At the r2SCAN level, Sn3Si2GeN8 (space group Cm) (at 2.5 GPa) shows an εs of 19.8.